At the r2SCAN ΔSCF level, the Bi_Ge-Sn_Ge associate in diamond-cubic Ge (at the measured lattice, charge +1, atom: Bi with 3 Ge at 2.67 to 2.68 Å and 1 Sn at 2.81 Å, part of the defect) (remark: such values missed their lab check, which had only other elements; one k-point can split like atoms by about 0.3 eV; the frozen core may make Bi's shifts too large) shows a core-level Bi 4f binding-energy shift (relative to Bi on Ge's site at charge +1) of -0.09 eV, an initial-state part of the Bi 4f shift (relative to Bi on Ge's site at charge +1) of -0.09 eV and a final-state (screening) part of the Bi 4f shift (relative to Bi on Ge's site at charge +1) of 0.00 eV.